Ag3AlP2 in Ibam by r2SCAN+rVV10 → calculated smallest direct band-gap energy Eg,dir 0.96 eV
SrMn2As2 in Pnma by HSE → calculated smallest direct band-gap energy Eg,dir 1.83 eV
LaYHfSe5 in P21/m by r2SCAN+rVV10 → calculated smallest direct band-gap energy Eg,dir 0.53 eV
Sr2LaCoO5 in C2 by r2SCAN+U → calculated smallest direct band-gap energy Eg,dir 1.76 eV
Sr3MgPtO6 in R-3c by HSE → calculated smallest direct band-gap energy Eg,dir 4.50 eV
K5Ga2O5(NO3) in P-62c by HSE → calculated smallest direct band-gap energy Eg,dir 2.82 eV, calculated fundamental gap including spin–orbit effects 2.77 eV
WSi2O7 in C2 by r2SCAN+rVV10 → calculated smallest direct band-gap energy Eg,dir 2.74 eV
Fe2O(AsO4) in C2/c by r2SCAN+U → calculated smallest direct band-gap energy Eg,dir 1.02 eV